Task: estimate the rMS-RPBEl result for CsRbRuCl₄Br₂ (space group I-4m2).
Answer: energy of formation -1.12 eV per atom

Q: What does HSE06 hybrid DFT give for a neutral V_In center in Zr₂PtPdCu₂In₂ (space group P-4m2) (32-atom cell)?
A: The density of states within about 0.4 eV of the Fermi level is 0.431 states/eV per atom.